| crystal | symmetry | system | theory | remark | theoretical smallest direct gap [eV] |
|---|---|---|---|---|---|
| GeSb2Se2Te2 | R3m | sheet, 1 layer | LDA (VWN) | doubtful: the gap is so narrow that the bands may be crossed or inverted | 0.336 |